DFT results

formula & symmetry & functional & remark & ΔH_mix relative to TiAl₃O₆ (R3) and TiGa₃O₆ (R3) [meV/atom] \\
\hline
TiAlGa2O6 & R3 & r2SCAN meta-GGA & doubtful: it includes the strain energy of another functional's geometry & 2.459 \\